{"formula": "tetragonal ZrPdIn5", "sg": "P4/mmm", "xc": "MS-PBEl", "D(E) averaged from about 0.4 eV below to about 0.4 eV above E_F [states/eV per atom]": 0.451}